crystal	system	method	mean Bader charge of Ca [e]	mean Bader charge of Zr [e]	mean Bader charge of O [e]
polar Pca2₁ ZrO2 containing Ca on 3.12% of cation sites together with compensating O-site vacancies on 1.56% of O sites	epitaxially strained to the (001) plane of the polar phase at +2% biaxial strain, in its own lowest-energy orientation, single Zr31CaO63 SQS	r²SCAN+rVV10	1.58	2.69	-1.35